Simulation summary

Crystal, Symmetry, Case, Method, Remark, Result
Fe2Ni3, C2/m, "(100) surface, 7.1 Å slab", DFT (LDA), -, surface energy per unit area 3.02 J m-2
TiCrN2, P4/mmm, "(110) surface, 6.2 Å slab", DFT-PBEsol, -, workfunction 3.51 eV
CuAl3, Pm-3m, "(111) surface, 9.0 Å slab", DFT-PBE, doubtful: it includes the strain energy of another functional's geometry, surface energy per unit area 0.72 J m-2
β-niobium subnitride, -, "(11-20) surface, 10.5 Å slab", DFT-PBE, -, surface energy per unit area 2.93 J m-2
SnSiO4, Cmmm, -, mBJ, -, calculated max. energy gap near E_F 3.842 eV; calculated energy gap between occupied and unoccupied states 3.842 eV
Ti3Cr2N5, C2/m, -, WC, -, net magnetization 0.38 μB/atom
Ba2HfZrO6, P4/mmm, "P_{O} (next to 2 Zr), 1 of 18 replaced", DFT-PBE, -, a-axis lattice constant 5.965 Å; cell parameter along the c axis 4.412 Å; mean dopant-site bond length (CN = 2) 2.489 Å; change in average atomic volume 4.575 %
AuInSn2, -, "(110) film, about 7 Å thick (on the ordered crystal's own axes), with Ag for the outermost In", DFT-PBE, doubtful, workfunction 4.37 eV
Bi2Sb2Se3Te3, Cm, -, HSE06@PBE, -, calculated band gap E_g 0.25 eV
ZrWC2, P-6m2, "(11-20) surface, 4.6 Å slab", DFT-r2SCAN, -, surface energy per unit area 3.28 J m-2
In2Al3As5, Imm2, -, DFT-PBEsol, doubtful, static dielectric constant 13.9
Ga6As3PSb2, P1, -, HSE06@PBE, -, calculated band gap E_g 0.96 eV